Calculated properties

formula	symmetry	case	method	remark	mean electron effective mass [m_e]
MgCd2Se3	P21	-	PBEsol	doubtful: it relaxed to a cell whose proportions differ from the given one's by over 8%	0.11
CaPbSn₂O₆	P4/mmm	-	PBEsol	-	0.24
Ag3AsS3	R3c	-2.4% biaxial strain in the (0001) plane	r2SCAN	doubtful	0.49
Cu₈O₃S	P4̄2m	-2% [110] uniaxial strain	PBEsol	-	0.36
AlGa₃O₆	Cm	+1% isotropic strain within the (010) plane	TPSS	-	0.27
GeSiO₄	I4̄m2	at the lattice parameters of ZrSiO₄	PBE	-	0.22
Li₃NbS₂Te₂	Cmm2	-	PBEsol	doubtful	1.73
Ti3GeO8	Cm	+3% biaxial strain in the (100) plane	revPBE	-	0.84
stannous oxide	Cmc2₁	-	LDA	-	0.27
indium monotelluride	-	2D slab, ε_biax = +2% in plane	PBE	-	0.14
Ba₂ZrTiO₆	P4/mmm	-2% isotropic strain within the (110) plane	PBEsol	-	0.58
matlockite PbFCl	-	-	LDA	-	0.44